Compound	Space group	System	Method	Remark	Result
bare Ge(100) p(2×2) surface with tilted dimers	-	Si atom (in I2Si; bonded to 2 I, and to Ge of the surface) of reacted SiI4 (split into I2Si (on Ge) and 2 × I (on Ge)), coverage 0.78 per nm²	HSE06 ΔSCF on r2SCAN+rVV10 geometries	not checked against measurements; other products may be lower	core-level Si 2p3/2 binding-energy shift (relative to Si bonded to 4 I in gaseous SiI4) -3.47 eV
bare, unpassivated ($\bar{1}$11) surface of the monoclinic polymorph of HfO$_{2}$	-	N atom (bonded to 3 C, and to Hf of the surface) of intact adsorbed NMe3, coverage 0.76 per nm²	PBEsol ΔSCF on r2SCAN+rVV10 geometries	not checked against measurements	core-level N 1s binding-energy shift (relative to N bonded to 3 C in gaseous NMe3) 0.73 eV
capacitor at V = 0 (film: wurtzite Ga$_{0.67}$Sc$_{0.33}$N (0001), both electrodes: TiC (111) with C termination)	-	8 cation planes thick, ordered alloy with zigzag chains of the rarer cation, rock-salt TiC strained to fit the film, single domain	RPBE on r2SCAN+rVV10 geometries	the same calculation in HSE06 missed its lab check; the electrode is strained by up to 6.3%; an electrode reconstructed; an interface reacted	electron barrier (interface that the polarization points away from) 1.32 eV; electron barrier (interface that the polarization points toward) 1.46 eV; hole barrier (interface that the polarization points away from) 1.87 eV; hole barrier (interface that the polarization points toward) 1.73 eV
MgZnSe2	P-4m2	interstitial Ar, an ordered alloy	DD-RSH-CAM	the carriers may be the host's own; a lower state may be missing; this method missed its lab check	highest stable charge 2 e; lowest stable charge 0.00 e
cubic ordered Mg$_{0.125}$Zn$_{0.875}$Se	F$\bar{4}$3m, no. 216	Er$_\text{Zn}$ defect, an ordered alloy, on the 4b site with 4 Se neighbours at a mean 2.47 Å	r2SCAN with HSE06 band edges + a hydrogenic model with r2SCAN's band mass	the host's gap may be too narrow; this method missed its lab check; 4f levels left out	transition level above valence band (+1/0) 2.47 eV; transition level below conduction band (+1/0) 0.02 eV
amorphous gallium zinc oxide with an atomic Ga:Zn ratio of 5:1	-	O atom (bonded to 3 Ga and 1 Zn; 3.66 Å from the defect) at an O vacancy with one H 2.4 Å away (charge -1; as H on metal; the missing O was bonded to 3 Ga; the metals nearest to the vacant site are Ga at 1.5 Å, Ga at 1.7 Å, Ga at 2.1 Å, Ga at 3.1 Å and Zn at 3.4 Å)	HSE06 on r2SCAN geometries	such values missed their lab check; a learned potential made the glass; metals trap two of the electrons; the sign means little, as η is near 1	quadrupole coupling C_Q of ¹⁷O 1.51 MHz
bare Pt(111) substrate	-	ordered monolayer of the phosphonic acid C12H24F3O3P (R-PO(OH)2 → RPO3H* + ½ H2, R = 12,12,12-trifluorododecyl), 4.28 molecules per nm², 2 per cell	optB88-vdW on rev-vdW-DF2 geometries	not checked against measurements	reaction energy per molecule (from the uncoated surface and the gas, negative if favourable) -2.32 eV
fluorinated α-Al2O3(0001), with 15.3 F per nm²	-	ligand transfer F* + CH3COCl → Cl* + CH3COF, which hands Cl to a top Al atom (originally bonded to 3 O and 3 F), 1.37 nm² cell	r2SCAN+rVV10	this method missed its lab check on barriers; a higher saddle may lie on the way; a surface atom is also pulled from its site; the products lie above the transition state; the saddle covers only part of the step	activation barrier (from the adsorbed state) 1.71 eV; transition-state energy (relative to the separated reactants) 1.42 eV